Simulation summary

When the reaction cyclo[CH2CH2CH2CH2CHCH]* → cyclo[CH2CH2CH2CHCHCH]* + H* on Si-terminated C49-TiSi2(021) (axes a < c < b) is calculated with harmonic transition-state theory on rev-vdW-DF2 (remark: this method missed its lab check on barriers; the surface itself rearranges), the log10 of the reverse rate coefficient in s⁻¹ per surface site at 300 °C, for unit coverages of the reacting species is 5.9.
We ran harmonic transition-state theory on rev-vdW-DF2 on SiH3* dissociation to SiH2* + H* at the (111) surface of rhodium (remark: this method missed its lab check on barriers; a bond is so stretched that an adsorbate may be little more than its pieces; no saddle, as the path falls straight to the products; a reactant or product has no intact minimum; further bonds break past the saddle) and found that its log10 of the reverse rate coefficient in s⁻¹ per surface site at 300 °C, for unit coverages of the reacting species is 6.3.
When H loss from cyclo[CH2CH2CH2CH2CH2]* to the surface, giving cyclo[CH2CH2CH2CH2CH]* + H*, on Al/Rh-terminated RhAl(110) is calculated with harmonic transition-state theory on RPBE//rev-vdW-DF2, the log10 of the reverse rate coefficient in s⁻¹ per surface site at 300 °C, for unit coverages of the reacting species is 10.4 and the log10 of the reaction probability per incident gas molecule at 300 °C is -14.1.
We ran harmonic transition-state theory on rev-vdW-DF2 on Al(CH3CH(CH2)CH3)(Cp)_ads → Al(Cp)_ads + CH3CH(CH2)CH3_ads on CoAl(110) (Al/Co termination, Cp = cyclopentadienyl) (remark: this method missed its lab check on barriers; a much lower path may exist) and found that its log10 of the reverse rate coefficient in s⁻¹ per surface site at 300 °C, for unit coverages of the reacting species is 1.4.
We ran harmonic transition-state theory on r2SCAN+rVV10//rev-vdW-DF2 on the reaction Ti(C2H5)CpCl2* + H* → TiCpCl2* + C2H6* on Al-terminated Al3Ti(110) (remark: the same calculation in rev-vdW-DF2 missed its lab check on barriers; may include the slab's own magnetism; the barrier may be far too high, as the path may not begin at the reactant's lowest pose; the path may not begin at the reactant's pose) and found that its log10 of the reverse rate coefficient in s⁻¹ per surface site at 300 °C, for unit coverages of the reacting species is -9.2.
When the reaction CH3CCHCCH3* → CH3CCHCCH2* + H* on Al-terminated θ-CuAl2(001) precovered with 10.9 O per nm² (1.46 nm² cell) is calculated with harmonic transition-state theory on RPBE//rev-vdW-DF2 (remark: the surface itself rearranges; the layer rearranges into a higher form than its reference, and a lower one may exist; the layer has a lower arrangement that the search missed; the barrier may be too high, as the path starts above the reactants' lowest state; may include a further rebuilding of the surface), the log10 of the reverse rate coefficient in s⁻¹ per surface site at 300 °C, for unit coverages of the reacting species is -7.4.
We ran harmonic transition-state theory on RPBE//rev-vdW-DF2 on Si2H6(ads) → SiH3SiH2(ads) + H(ads) on Mo(110) at a (CH3)3CN precoverage of 1.7 nm⁻² (A = 1.75 nm²) (remark: the saddle is mainly another motion than the bond's breaking) and found that its log10 of the reverse rate coefficient in s⁻¹ per surface site at 300 °C, for unit coverages of the reacting species is -13.2 and its decadic logarithm of the reactive sticking coefficient at 300 °C in the absence of blocking by the layer is -9.1.
When the reaction CH3CH2CH3* → CH3CH2CH2* + H* on Co(0001) is calculated with harmonic transition-state theory on RPBE//rev-vdW-DF2, the log10 of the reverse rate coefficient in s⁻¹ per surface site at 300 °C, for unit coverages of the reacting species is 7.9 and the log10 of the reaction probability per incident gas molecule at 300 °C is -14.8.